DFT results

PBEsol predicts that Sn3SeTe2 [P-3m1] (-2.25% biaxial strain in the (0001) plane) has a lattice constant a of 4.275 Å, a lattice constant c of 10.94 Å, a density of 6.622 g/cm³, a mean distance to the nearest neighbour of 3.046 Å, a shortest distance from Te to its first shell of neighbours of 3.114 Å and a longest distance from Te to its first shell of neighbours of 3.117 Å. PBE+U predicts that the potassium cobalt hafnium fluoride KCoHfF$_7$ [Cmcm] has a lattice constant a of 6.569 Å, a lattice constant b of 10.74 Å and a lattice constant c of 8.203 Å.